DFT results

Calculations on the (11-20) surface of Pt2PdTe6 [P-31m] (10.5 Å film) with TM (remark: doubtful: it includes the strain energy of another functional's geometry) yield an E_surf of 0.75 J m-2.

Calculations on the (010) surface of GeS2 [Fdd2] (9.4 Å film) with HSE06 yield an E_surf of 0.28 J m-2.

With r2SCAN, we obtain for MgLaRhGe2(100) [I-4m2] (8.3-Å-thick slab) an E_surf of 1.29 J m-2.

With r2SCAN, we obtain for Hf2Ni(100) [I4/mcm] (9.5-Å-thick slab) an E_surf of 2.27 J m-2.